[RPBE] AuGa3Pt2 in C2, No. 5 (remark: doubtful: it includes the strain energy of another functional's geometry): formation energy referenced to the Amm2 phases of AuGa and PtGa = 21.50 meV/atom